r2SCAN+rVV10 with HSE06 band edges gives orthorhombic scandium aluminate (100) with a scheelite zirconium germanate (001) overlayer an E<sub>v</sub>(ZrGeO<sub>4</sub>) - E<sub>v</sub>(ScAlO<sub>3</sub>) of -0.74 eV and an E<sub>c</sub>(ZrGeO<sub>4</sub>) - E<sub>c</sub>(ScAlO<sub>3</sub>) of -1.46 eV.
r2SCAN+rVV10 with HSE06 band edges predicts that orthorhombic yttrium fluoride (010) with a tetragonal copper aluminum disulfide (110) overlayer has an E<sub>v</sub>(CuAlS<sub>2</sub>) - E<sub>v</sub>(YF<sub>3</sub>) of 5.19 eV and an E<sub>c</sub>(CuAlS<sub>2</sub>) - E<sub>c</sub>(YF<sub>3</sub>) of -1.99 eV.
r2SCAN+rVV10 with HSE06 band edges gives indium monoselenide (0001) (P-6m2) with a rhombohedral molybdenum disulfide (0001) overlayer an E<sub>v</sub>(MoS<sub>2</sub>) - E<sub>v</sub>(InSe) of 0.15 eV and an E<sub>c</sub>(MoS<sub>2</sub>) - E<sub>c</sub>(InSe) of 0.46 eV.
HSE06 gives cubic cadmium selenide (110) with a tetragonal InGaSb<sub>2</sub> (100) [zincblende (110)] overlayer (remark: not checked against measurements) an E<sub>v</sub>(InGaSb<sub>2</sub>) - E<sub>v</sub>(CdSe) of 1.55 eV and an E<sub>c</sub>(InGaSb<sub>2</sub>) - E<sub>c</sub>(CdSe) of 0.28 eV.
r2SCAN+rVV10 with HSE06 band edges predicts that tetragonal lanthanum oxytelluride (103) with a half-Heusler TmNiSb (110) overlayer (remark: 4f levels left out) has an E<sub>v</sub>(TmNiSb) - E<sub>v</sub>(La<sub>2</sub>O<sub>2</sub>Te) of 1.12 eV and an E<sub>c</sub>(TmNiSb) - E<sub>c</sub>(La<sub>2</sub>O<sub>2</sub>Te) of -1.11 eV.
r2SCAN+rVV10 with HSE06 band edges predicts that t-ZrO<sub>2</sub> (100) with a trigonal Rb<sub>2</sub>PtC<sub>2</sub> (10-10) overlayer has an E<sub>v</sub>(Rb<sub>2</sub>PtC<sub>2</sub>) - E<sub>v</sub>(ZrO<sub>2</sub>) of 3.17 eV and an E<sub>c</sub>(Rb<sub>2</sub>PtC<sub>2</sub>) - E<sub>c</sub>(ZrO<sub>2</sub>) of -1.03 eV.
r2SCAN+rVV10 with HSE06 band edges predicts that monoclinic zirconia (11-1) with a rhombohedral barium hexafluoronickelate(IV) (11-20) overlayer has an E<sub>v</sub>(BaNiF<sub>6</sub>) - E<sub>v</sub>(ZrO<sub>2</sub>) of -2.68 eV and an E<sub>c</sub>(BaNiF<sub>6</sub>) - E<sub>c</sub>(ZrO<sub>2</sub>) of -3.90 eV.
r2SCAN+rVV10 with HSE06 band edges predicts that M-GdNbO<sub>4</sub> (010) with a zircon-type hafnium silicate (110) overlayer (remark: 4f levels left out) has an E<sub>v</sub>(HfSiO<sub>4</sub>) - E<sub>v</sub>(GdNbO<sub>4</sub>) of -0.44 eV and an E<sub>c</sub>(HfSiO<sub>4</sub>) - E<sub>c</sub>(GdNbO<sub>4</sub>) of 1.67 eV.
r2SCAN+rVV10 with HSE06 band edges predicts that P-3m1 TiS2(0001) on I4/mmm Bi2O2Te(112) has an E<sub>v</sub>(TiS<sub>2</sub>) - E<sub>v</sub>(Bi<sub>2</sub>O<sub>2</sub>Te) of -0.16 eV.
HSE06 predicts that cubic cadmium sulfide (100) with a chalcopyrite magnesium germanium phosphide (001) overlayer (remark: not checked against measurements) has an E<sub>v</sub>(MgGeP<sub>2</sub>) - E<sub>v</sub>(CdS) of 0.48 eV and an E<sub>c</sub>(MgGeP<sub>2</sub>) - E<sub>c</sub>(CdS) of 0.45 eV.
r2SCAN+rVV10 with HSE06 band edges predicts that cubic thorium(IV) phosphide (100) with a tetragonal strontium orthotitanate (001) overlayer has an E<sub>v</sub>(Sr<sub>2</sub>TiO<sub>4</sub>) - E<sub>v</sub>(Th<sub>3</sub>P<sub>4</sub>) of -3.06 eV and an E<sub>c</sub>(Sr<sub>2</sub>TiO<sub>4</sub>) - E<sub>c</sub>(Th<sub>3</sub>P<sub>4</sub>) of -0.07 eV.
r2SCAN+rVV10 with HSE06 band edges predicts that tetragonal copper indium sulfide (110) with a cubic aluminum arsenide (110) overlayer, coincidence cell 3 (remark: this method missed its lab check) has an E<sub>v</sub>(AlAs) - E<sub>v</sub>(CuInS<sub>2</sub>) of 0.09 eV and an E<sub>c</sub>(AlAs) - E<sub>c</sub>(CuInS<sub>2</sub>) of 0.88 eV.